Computed values

| formula | system | theory | remark | result |
|---|---|---|---|---|
| cleavage of the Si–N bond by aqueous F⁻ in the Si(CH₃)₂(NH₂)-NHSiH₃ cluster model of SiCN | 3 additional explicit H₂O, etchant at 1 mol L⁻¹, associative reaction path | ωB97M-V/SMD//B3LYP-D4 | this method missed its lab check; the change with temperature is unreliable; ωB97M-V's Si-N barriers are far below those from measured etch rates | activation free energy at 80 °C (largest rise from the reactants or any earlier minimum) 110.1 kJ/mol; decadic logarithm of the Eyring–Polanyi rate per bond in s⁻¹ at 80 °C with etchant at 1 mol dm⁻³ -3.4 |
| C in-diffusion at Si-terminated Mo₃Si(110) | 1.5 C nm⁻², initial state: lowest-energy site ≤ 2.15 Å deep, final state: lowest-energy site 2.15–4.3 Å deep | r2SCAN+rVV10 on rescaled rev-vdW-DF2 geometries | not checked against measurements | overall energy barrier without zero-point correction 1.75 eV |
| Co in place of one Al atom 2.4 Å below the Al(111) surface | - | BEEF-vdW on rescaled rev-vdW-DF2 geometries | the same calculation in rev-vdW-DF2 missed its lab check on pure metals; a lower magnetic state may have been missed | substitution energy relative to bulk Al and ferromagnetic bulk Co -0.50 eV |
| N-site-doped GaN (P63mc, [Te]/([Te]+[N]) = 6.25%, N_Te = 2.7×10²¹ cm⁻³) | non-SOC calculation, ordered array of neutral impurities, host at its undoped r2SCAN lattice constants | r2SCAN meta-GGA | not checked against measurements; its carriers are neither clearly free nor bound; the valence band edge is ill-defined | change in energy with doping of the lowest level arising from valence band edge splitting -0.291 eV; weight of the lowest split VBM level in the spectral function 64 %; ΔE on doping of the 2nd-lowest split VBM level 1.131 eV; spectral weight w of the second-lowest-lying state split from the VB edge 26 % |